r2SCAN predicts that a free-standing 0.67 nm thick (110) film of Rh (metallic rhodium) (Fm$\bar{3}$m) (5 atomic layers, with 9.8 N atoms/nm² adsorbed in an ordered layer on the top face) (remark: not checked against measurements; magnetic here, unlike the bulk, perhaps spuriously) has an adsorption energy per N atom (against ½ N2, negative if bound, without zero-point energy) of -0.05 eV. r2SCAN predicts that C on O's site in alpha-quartz SiO2 (P3221) (charge 0, C1 symmetry, atom: the defect's C, with 2 Si as neighbours) has a bond angle Si-C-Si of 143 degrees. ωB97M-V without VV10//ωB97X-D3(BJ) predicts that gaseous InCl2I (name: dichloroiodoindium) (remark: not checked against measurements) has a mean static electronic polarizability of 14.7 Å³. r2SCAN gives a Zn atom (bonded to 4 O; 3.68 Å from the defect) at interstitial H (charge -1; as H on metal; nearest metals Zn at 1.6 Å, Zn at 1.8 Å, Zn at 1.9 Å, Zn at 3.3 Å and Zn at 3.4 Å) in amorphous GaZnO_x (Ga/Zn = 1/5) (remark: such values missed their lab check; a learned potential made the glass; usually not the lowest form at this charge) a quadrupole coupling C_Q of ⁶⁷Zn of -17.3 MHz and a field-gradient asymmetry η of 0.84. LAK on r2SCAN geometries predicts that an O atom (bonded to 4 In at 2.21 to 2.34 Å) in amorphous phase of In-Ga-Zn-O with 1:1:2 cation stoichiometry (defect-free, quenched sample 6) (remark: such values missed their lab check; a learned potential made the glass) has a quadrupole coupling C_Q of ¹⁷O of 4.21 MHz. r2SCAN+rVV10 gives a free-standing (011) film of 8 cation layers cut from monoclinic (P21/c) ZrO2 (with 1 × (O added as a peroxide) on each face per 38 Å² cell) (remark: not checked against measurements) a surface energy (mean of both faces, relative to the crystal and free O2 at 0 K) of 1.81 J/m², an energy relative to the bulk monoclinic (P21/c) phase and free O2 at 0 K of 534.5 meV per cation, an energy change from the bare film (per O added as a peroxide, taking up O2, negative if favorable) of 0.011 eV, a magnitude of the difference between its faces' vacuum levels of 0.01 eV and a change in ionisation energy from the bare film (from the bulk band edge, mean of both faces) of 0.96 eV. PBE0-D3(BJ)//ωB97X-D3(BJ) predicts that the gas-phase dissociation LaCl3(SMe2) → LaCl2(SMe2) + Cl (remark: not checked against measurements) has a bond dissociation energy at 0 K of 5.52 eV. LDA gives Li and Ta co-doped wurtzite AlN (4.17% and 4.17% of cation sites, respectively) (stress-free, one quasi-random Al44Li2Ta2N48 cell, single domain) (remark: not checked against measurements) an elastic constant C11 of 362 GPa, an elastic constant C12 of 140 GPa, an elastic constant C13 of 115 GPa, an elastic constant C33 of 312 GPa and an elastic constant C44 of 107 GPa. r2SCAN gives an additional aluminum atom in the amorphous Si$_{4}$O$_{5}$N$_{2}$ matrix (charge +1, mean over cells) (remark: a learned potential made the glass) a Bader charge of Al (at the start of migration) of 2.57 e, a net spin moment (at the start of migration) of 0 μB, a distance from Al to its nearest atom (at the start of migration) of 1.77 Å and a strain energy of the glass (at the start of migration) of 8.13 eV. r2SCAN with HSE06 band edges gives arsenic-site antimony (Sb$_{As}$) in zinc-blende gallium(III) arsenide (with the pure elements as reservoirs) (remark: not checked against measurements) a formation energy with Fermi level in mid gap of 0.68 eV and a most stable charge with Fermi level in mid gap of 0.00 e. optB86b-vdW on r2SCAN geometries gives Ru migration by the interstitial mechanism in HfB2 (P6/mmm) (remark: not checked against measurements; may not be converged with the cell's size) a solution energy at the highest saddle (against bulk Ru) of 11.97 eV. rev-vdW-DF2 predicts that the loss of one H atom from adsorbed CCHCHO to the Ru(0001) surface, leaving CCHCO* and H* (remark: not checked against measurements) has a reaction energy (each species adsorbed separately) of -0.19 eV. dielectric-dependent range-separated hybrid r2SCAN predicts that B substitutional at the Sn site of freestanding single-layer 1T-SnS$_{2}$ (remark: a further charge may be stable) has a most stable charge with Fermi level in mid gap of 1 e, a highest stable charge of 2 e and a lowest stable charge of -1 e. LDA + Landauer transport predicts that the hcp Ru(0001) / B20 CoSi(001) junction (listed from the bottom up, matched at 15:5 surface cells, strained by up to 1.2%, each crystal's close-packed rows turned from the last one's by 3°) (remark: the same calculation in r2SCAN missed its lab check on sharp joins of pure metals; an idealized interface; sensitive to the cell, as the crystal has few channels; its magnetic state is unsure) has a specific resistance of one spin channel alone (spin up) of 34.6 fΩ m² and a specific resistance of one spin channel alone (spin down) of 34.5 fΩ m². a collision-limit estimate on r2SCAN-D4//PBE0-D3(BJ) gives the gas-phase reaction CF2Cl2 → CF2Cl + Cl (remark: not checked against measurements) a log10 of an upper bound on the high-pressure rate constant in s⁻¹ (200 °C) of -18.1, a log10 of an upper bound on the high-pressure rate constant in s⁻¹ (300 °C) of -11.9 and a log10 of an upper bound on the high-pressure rate constant in s⁻¹ (400 °C) of -7.5. PBEsol with a finer k-mesh on r2SCAN+rVV10 geometries gives (0001)-oriented wurtzite Al$_{0.67}$Sc$_{0.33}$N between shorted (111)-oriented platinum electrodes (8 cation planes thick, ordered alloy with zigzag chains of the rarer cation, at +1% biaxial strain, fcc Pt strained to fit the film, abrupt single-domain model) (remark: the same calculation in HSE06 missed its lab check) an electron barrier (interface that the polarization points away from) of 1.46 eV, an electron barrier (interface that the polarization points toward) of 1.66 eV, a hole barrier (interface that the polarization points away from) of 1.14 eV and a hole barrier (interface that the polarization points toward) of 0.94 eV. r2SCAN+rVV10 gives Mo_6 supported on bare W$_{2}$N(001) with the tetragonal β-Mo$_{2}$N structure (unreacted with the surface) (remark: this method missed its lab check; rests on an intact structure that is metastable against reacting with the surface; the slab's magnetism may be an artefact; the surface is metastable, as it has a lower form) an energy of the heaped or upright form less the flat-lying form of 0.28 eV. r2SCAN + SOC + Boltzmann transport with a constant mean free path predicts that CuAu-type NaBi (r2SCAN structure) (remark: not checked against measurements; without dispersion, so weakly bound layers or chains may lie too far apart; the lattice has imaginary phonons at 295 K in one or more functionals) has a transverse orbital magnetoresistance Δρ/ρ (averaged over three axes, with field times mean free path at 100 T nm) of 0.59 %, a transverse orbital magnetoresistance Δρ/ρ (averaged over three axes, with field times mean free path at 1000 T nm) of 22 %, a longitudinal orbital magnetoresistance Δρ/ρ (averaged over three axes, with field times mean free path at 100 T nm) of 0.16 % and a longitudinal orbital magnetoresistance Δρ/ρ (averaged over three axes, with field times mean free path at 1000 T nm) of 6.2 %. r2SCAN gives an O atom (bonded to 2 In, 1 Ga and 1 Zn; 3.39 Å from the defect) at an O vacancy holding two H (charge 0; as two H on metals; the missing O was bonded to 2 In, 1 Ga and 1 Zn; nearest metals Ga at 1.8 Å, In at 2.2 Å, In at 2.3 Å, Zn at 2.3 Å and In at 3.6 Å) in a-InGaZnO$_{4}$ model prepared by cooling at 270 K/ps (remark: such values missed their lab check; a learned potential made the glass) a quadrupole coupling C_Q of ¹⁷O of 0.76 MHz and a field-gradient asymmetry η of 0.71. r2SCAN + T-matrix and Boltzmann transport predicts that silicon-site calcium (Ca$_{Si}$) in beta-silicon nitride (charge -2, no free-carrier scattering, 1e20 defects/cm³) (remark: this method missed its lab check on dopants that give free carriers; the defect's scattering is probably a little low; this method makes the pure crystal's conductivity far too high) has a mean phonon-defect scattering rate (2 THz) of 12 ns⁻¹, a mean phonon-defect scattering rate (3 THz) of 300 ns⁻¹, a mean phonon-defect scattering rate (4 THz) of 200 ns⁻¹, a mean phonon-defect scattering rate (6 THz) of 260 ns⁻¹, a mean phonon-defect scattering rate (8 THz) of 210 ns⁻¹ and a mean phonon-defect scattering rate (12 THz) of 170 ns⁻¹. r2SCAN+rVV10 predicts that La,Si-codoped polar orthorhombic (Pca2_1) Hf$_{0.5}$Zr$_{0.5}$O$_{2}$ with La on 12.5% and Si on 6.25% of the cation sites and compensating vacancies on 3.12% of the O sites (stress-free, one quasi-random Hf13Zr13La4Si2O62 cell, single domain, axis 1 the long one and 3 along the polarization as counted from fluorite) (remark: not checked against measurements) has a piezoelectric constant d31 of -2.2 pm/V, a piezoelectric constant d32 of -3.9 pm/V, a piezoelectric constant d15 of 0.4 pm/V and a piezoelectric constant d24 of 7.7 pm/V. PBEsol predicts that a (110)-oriented rock-salt MgO/CaO superlattice (3 and 1 cation planes in turn, stress-free, space group Pmmm, pseudocubic axes a ≤ b) (remark: the same calculation in PBEsol on the r2SCAN+rVV10 structure missed its lab check) has an optical permittivity along a of 3.45, an optical permittivity along b of 3.45 and an optical permittivity along c of 3.50. optB88-vdW//rev-vdW-DF2 predicts that the reaction Ir(CH2CHCHCH2)Cp(g) + 5/8 CH3OH(g) → Ir(s) + 9/4 CH2CHCHCH2(g) + 5/8 CO(g) (remark: this method missed its lab check, putting depositions too far uphill) has an electronic reaction energy of 0.10 eV, a reaction free energy with each gas at 1 bar (200 °C) of -1.18 eV, a reaction free energy with each gas at 1 bar (300 °C) of -1.43 eV and a reaction free energy with each gas at 1 bar (400 °C) of -1.67 eV. rev-vdW-DF2 on r2SCAN+rVV10 geometries predicts that one N2 molecule in Si$_{44}$N$_{62}$H$_{26}$ supercell representing amorphous SiN:H with 20 at% H (remark: not checked against measurements; the glass is a bond-switching model; for the intact gas, which may also react with the glass) has a barrier to permeation (highest point of the easiest path through the glass, relative to the free gas, median over 5 cells) of 2.79 eV and a barrier to diffusion (highest point of the easiest path through the glass, relative to the lowest site, median over 5 cells) of 2.25 eV. ωB97X-D3(BJ) gives gaseous Ag(OH)⁻ (doublet, anion of: hydroxosilver) a harmonic wavenumber (mode 1 of 3 in ascending order) of 374 cm-1, a harmonic wavenumber (mode 2 of 3 in ascending order) of 597 cm-1 and a harmonic wavenumber (mode 3 of 3 in ascending order) of 3851 cm-1. r2SCAN+rVV10 gives AlMe3 adsorbed on Si(111), with one CH3 on each top Si atom (coverage 0.87 per nm², intact) (remark: not checked against measurements) an adsorption energy (against half a free Al2Me6 molecule) of 0.10 eV. r2SCAN + one-dimensional multiphonon theory with HSE06 coupling predicts that hafnium-site gold (Au$_{Hf}$) in m-hafnium dioxide (net spin 0 μB at charge -1 and 1 μB at charge -2) (remark: the host also self-traps holes; other routes probably dominate; such values missed their lab check badly, and real capture can be far faster) has a direct multiphonon capture cross-section at 300 K (hole capture at charge -2) of 3.1e-20 cm². ωB97M-V//PBE0-D3(BJ) predicts that the gas-phase reaction CH3N(CH3)CH2CH2NCH2 → CH3N(CH3)CHCH2 + CH2NH (remark: not checked against measurements) has a reaction enthalpy at 298 K of 54.4 kJ/mol. PBEsol on HSE06 geometries gives an aluminum self-interstitial (Al$_{i}$) in corundum (aluminium oxide) (charge +2, spin 1/2, about C3 symmetry, nucleus: Al with 6 O at 1.91 to 1.99 Å and 1 Al at 2.25 Å, part of the defect, 2.25 Å from the atom with the most spin) (remark: this charge is never the stable one) a quadrupole coupling eQVzz/h of ²⁷Al of -11.3 MHz and a net spin on the atom (in its Voronoi cell) of 0.182 electrons. r2SCAN+rVV10 gives wurtzite AlN with Ge on 6.25% of the cation sites and compensating vacancies on 2.08% of the cation sites (stress-free, one quasi-random Al44Ge3N48 cell, uniform polarization reversal through the layered hexagonal structure) a mean travel of the anions relative to the cations of 1.178 Å and an effective charge of an anion over its travel of -2.97 e. PBEsol gives C (carbon) (Fd$\bar{3}$m) (under a constant hydrostatic tension of 2 GPa, in shear on (111) along [11-2], other stresses relaxed, stress and strain counted from the hydrostatic state) a true shear stress (at 1.4% shear strain) of 6.83 GPa, a true shear stress (at 3.5% shear strain) of 16.7 GPa, a true shear stress (at 7% shear strain) of 32.2 GPa, a true shear stress (at 10.5% shear strain) of 46.4 GPa, a true shear stress (at 14% shear strain) of 58.9 GPa and a true shear stress (at 17.5% shear strain) of 69.8 GPa. HSE06 on r2SCAN+rVV10 geometries gives a slab model of the orthorhombic Pca21 Hf$_{0.5}$Zr$_{0.5}$O$_{2}$ (011) surface (free-standing, 8 cation layers) (polar axis c, Hf and Zr in alternate planes, with 1 × (3 O replaced by 2 N) on each face per 37 Å² cell) (remark: not checked against measurements; the k-mesh can miss a band edge) an electron affinity (from the bulk band edge, polarization's positive face) of 1.38 eV and an electron affinity (from the bulk band edge, polarization's negative face) of 2.01 eV.